Simulation summary

PBEsol run on ordered Zn0.4Cd0.6S0.6Te0.4 (space group R3m) finished: formation energy = -0.51 eV/atom
SCAN run on Hg2CaGe (space group Fm-3m) (remark: doubtful: it includes the strain energy of another functional's geometry) finished: formation energy = -0.33 eV/atom
PET-OMat-S (machine-learned potential) run on ordered YSc0.5Al0.5N2 (space group Pmm2) finished: formation energy = -1.52 eV/atom
PBEsol run on ordered WSe1.5Te0.5 (space group P-6m2) (remark: doubtful: it includes the strain energy of another functional's geometry) finished: formation energy = -0.45 eV/atom
r2SCAN run on PbSnZnSe3 (space group P3m1) (remark: doubtful: it relaxed to a cell whose proportions differ from the given one's by over 8%) finished: formation energy = -0.51 eV/atom
r2SCAN run on RuSn2 (space group P4/mmm) finished: formation energy = -0.07 eV/atom
vdW-DF-C09 run on LiLa2AgO2S2 (space group P-4m2) finished: formation energy = -2.46 eV/atom
PBEsol run on ordered Mg0.5Zn0.5Se0.5Te0.5 (space group R3m) finished: formation energy = -0.68 eV/atom
N12 run on InFeRh4Al2 (space group P4/mmm) (remark: not the ground state) finished: formation energy = -0.61 eV/atom
r2SCAN run on NbMo2Si3C6 (space group P3m1) finished: formation energy = 0.01 eV/atom
rVV10 run on AgAuSn8 (space group C222) (remark: doubtful: it includes the strain energy of another functional's geometry) finished: formation energy = 0.00 eV/atom
mBEEF run on Sc3O (space group R-3c) (remark: doubtful: it includes the strain energy of another functional's geometry) finished: formation energy = -1.55 eV/atom